monoclinic HfO2 (P21/c), Zr on Hf's site next to a vacancy of O, charge +1, spin 1/2, on the O site with 3 Hf at a mean 2.08 Å, about C1 symmetry
functional: r²SCAN on HSE06 geometries
summed spin population Σρ(Hf): 0.37 electrons
summed spin population Σρ(O): 0.34 electrons
summed spin population Σρ(Zr): 0.29 electrons

ordered Hf0.5Zr0.5O2 (Pc), pair made of La substituting for Zr and W substituting for Hf, spin-3/2 center of approximate C1 symmetry in the -2 charge state, polar o-phase, Hf and Zr ordered on alternate (001) planes
functional: DFT-HSE06
summed spin population Σρ(Hf): 0.05 electrons
summed spin population Σρ(La): 0.01 electrons
summed spin population Σρ(O): 0.66 electrons
summed spin population Σρ(W): 2.15 electrons
summed spin population Σρ(Zr): 0.13 electrons